Calculated properties

According to PBE+D3(BJ), ordered In₀.₅Ga₀.₅S₀.₇₅Se₀.₂₅ (space group P3m1) has a cell length a of 3.764 Å and a lattice parameter c of 16.08 Å.